Compound & Case & Method & Shortest bond length between an O atom of the adsorbate and an Al atom of the surface [Å] \\
\hline
SO$_2$ on clean NiAl(110) & coverage 1.08 per nm², intact & vdW-DF2 & 1.84 \\